Calculated properties

* TiMnTlO4 [Pnma]: PBE+U formation energy -2.39 eV/atom
* ordered KIn1.5Ga1.5 [R3m]: PW91 formation energy 0.02 eV/atom
* Al5CuTi2IrCo [Pm]: SevenNet-0 (machine-learned potential) formation energy -0.56 eV/atom
* Ge6STe5 [P1]: MS2 (remark: doubtful: it includes the strain energy of another functional's geometry) formation energy -0.09 eV/atom
* ZnCaO2 [P3m1]: MACE-MPA-0 (machine-learned potential) formation energy -2.19 eV/atom
* In3Ga5Se6S2 [P3m1]: DFT (LDA) (remark: doubtful: it includes the strain energy of another functional's geometry) formation energy -0.54 eV/atom
* Ni2RuGe [Fm-3m]: SevenNet-l3i5 (machine-learned potential) formation energy 0.05 eV/atom
* L12 Pd3La [Pm-3m]: MACE-MPA-0 (machine-learned potential) formation energy -0.81 eV/atom